gas-phase dissociative electron attachment e⁻ + TiF2(NMe2) → TiF(NMe2)⁻ + F
functional: B2GP-PLYP-D3(BJ)//ωB97X-D3(BJ)
remark: not checked against measurements; spin-contaminated
thermochemical threshold energy at 0 K: 6.12 eV

gas-phase dissociative ionization e⁻ + EtNH2 → C2H5⁺ + NH2 + 2 e⁻, parent molecule: ethylamine
functional: r2SCAN-D4//ωB97X-D3(BJ)
thermochemical threshold energy at 0 K: 11.52 eV

gas-phase ion-pair formation e⁻ + TiCl3(OMe) → TiCl3⁻ + OCH3⁺ (rearranged) + e⁻
functional: ωB97M-V//ωB97X-D3(BJ)
remark: not checked against measurements; unsure, as CCSD(T) disagrees
thermochemical threshold energy at 0 K: 8.81 eV

the gas-phase dissociative electron attachment e⁻ + SiF2(NHMe) → SiF2⁻ + NHMe
functional: B2GP-PLYP-D3(BJ)//ωB97X-D3(BJ)
remark: not checked against measurements
thermochemical threshold energy at 0 K: 2.06 eV

the gas-phase ion-pair formation e⁻ + TaClBr → TaCl⁺ + Br⁻ + e⁻
functional: ωB97M-V//ωB97X-D3(BJ)
remark: not checked against measurements; a ground state's spin is unsure
thermochemical threshold energy at 0 K: 8.54 eV

the gas-phase dissociative electron attachment e⁻ + YBr3 → YBr2 + Br⁻
functional: ωB97M-V//ωB97X-D3(BJ)
remark: not checked against measurements
thermochemical threshold energy at 0 K: 1.39 eV

electron-induced dipolar dissociation of gaseous PH(NH$_2$) into H⁻ and P(NH$_2$)⁺
functional: PBE0-D3(BJ)//ωB97X-D3(BJ)
remark: not checked against measurements; a structure keeps a stray imaginary mode
thermochemical threshold energy at 0 K: 10.15 eV

dissociative attachment process e + ZrF$_4$(C$_2$H$_4$) → F + ZrF$_3$(C$_2$H$_4$)⁻ in the gas phase
functional: ωB97M-V//ωB97X-D3(BJ)
remark: not checked against measurements
thermochemical threshold energy at 0 K: 4.13 eV

process BCl$_2$(NH$_2$)(g) + e⁻ → BCl(NH$_2$)(g) + Cl⁺(g) + 2e⁻
functional: CCSD(T)//ωB97X-D3(BJ)
remark: not checked against measurements
thermochemical threshold energy at 0 K: 18.05 eV

dissociative attachment process e + MoF$_2$Cl$_3$ → F + MoFCl$_3$⁻ in the gas phase
functional: r2SCAN-D4//ωB97X-D3(BJ)
remark: not checked against measurements
thermochemical threshold energy at 0 K: 1.41 eV

reaction CH$_2$=NH(g) + e⁻ → H$_2$CN⁻(g) + H(g), parent molecule: methanimine
functional: CCSD(T)//ωB97X-D3(BJ)
remark: not checked against measurements
thermochemical threshold energy at 0 K: 3.22 eV

the gas-phase dissociative electron attachment e⁻ + AsO2(OH) → AsO2⁻ + OH
functional: PBE0-D3(BJ)//ωB97X-D3(BJ)
remark: not checked against measurements
thermochemical threshold energy at 0 K: -0.32 eV